{"formula": "Rh8In", "sg": "I4/mmm", "case": "(110) surface, 11.5 Å film", "xc": "r²SCAN+rVV10", "remark": "doubtful: it includes the strain energy of another functional's geometry", "surface energy [J/m2]": 2.88}